{"formula": "MgCd2Zn4Te7", "sg": "R3m", "case": "+1.5% biaxial strain in the (0001) plane", "xc": "r²SCAN", "lattice constant a [Å]": 4.504, "lattice constant c [Å]": 75.94, "density [g/cm³]": 5.242, "mean distance to the nearest neighbour [Å]": 2.696, "shortest distance from Te to its first shell of neighbours [Å]": 2.645, "longest distance from Te to its first shell of neighbours [Å]": 2.829}
{"formula": "La3Ni2", "sg": "I4/mmm, tetragonal", "xc": "SevenNet-l3i5 (machine-learned potential)", "remark": "without LO-TO splitting", "highest zone-center phonon frequency [cm⁻¹]": 108}
{"formula": "BaHfN2O8", "sg": "P-3m1, trigonal", "xc": "GGA-PBEsol", "extinction coefficient at 193 nm": 0.988}
{"formula": "ordered Si0.5Sn0.5", "sg": "I-4, tetragonal", "case": "+1.6% equibiaxial strain in (001), other strain components zero", "xc": "GW (G0W0 from HSE06)", "calculated smallest direct gap [eV]": 1.304}
{"formula": "CoGeF4", "sg": "C2/c", "xc": "GGA-PBEsol", "formation energy [eV per atom]": -1.77}
{"formula": "AlPtRuTi", "sg": "I-4m2, tetragonal", "xc": "SevenNet-0 (machine-learned potential)", "remark": "doubtful: it relaxed to a cell whose proportions differ from the given one's by over 8%", "lowest optical phonon at the zone centre (negative if imaginary) [cm⁻¹]": 24.64}
{"formula": "Nb2Ru3Ti2W", "sg": "P4mm, tetragonal", "case": "P4mm site ordering, fraction of unlike pairs = 33%", "xc": "r²SCAN", "volume [Å³ per atom]": 15.4}
{"formula": "Co4GePd4Si3", "sg": "I4mm, tetragonal", "case": "lattice fixed to that of Pd4Pt4Si3Ge", "xc": "r²SCAN", "density of states within about 0.4 eV of the Fermi level [states/eV per atom]": 0.575, "spin polarisation near the Fermi level [%]": -63.09, "largest spin moment on one atom [μB]": 1.206}
{"formula": "Al2LaO6Y", "sg": "P4/mmm, tetragonal", "xc": "mBEEF", "formation energy [eV per atom]": -3.56}
{"formula": "AsK2Li4Sb", "sg": "Pmm2, orthorhombic", "case": "biaxial ε_∥ = +2.25%, (001) plane", "xc": "r²SCAN", "volume [Å³ per atom]": 26.1}
{"formula": "MoZn4Cd2", "sg": "I4/mmm", "xc": "optB86b-vdW", "volume [Å³ per atom]": 17.9}
{"formula": "Tl2PbZn2S4", "sg": "C2/m", "case": "on the lattice of Cs2PbZn2S4", "xc": "r²SCAN", "hole mass (harmonic mean over directions) [m_e]": 0.945}
{"formula": "HfMo2Se8", "sg": "P-3m1, trigonal", "xc": "SCAN", "calculated smallest direct gap [eV]": 0.635}
{"formula": "Ir3Si2", "sg": "P-3m1", "case": "-2% biaxial strain in the (0001) plane", "xc": "GGA-PBEsol", "volume [Å³ per atom]": 13.9}
{"formula": "ordered Hf0.5Zr0.5O2", "sg": "Cmmm, orthorhombic", "case": "sheared by +0.75% between the [100] and [001] axes", "xc": "HSE", "calculated band gap [eV]": 5.34}
{"formula": "SnSrZn", "sg": "P-6m2, hexagonal", "xc": "r2SCAN+D3(BJ)-ATM", "formation energy [eV per atom]": -0.59}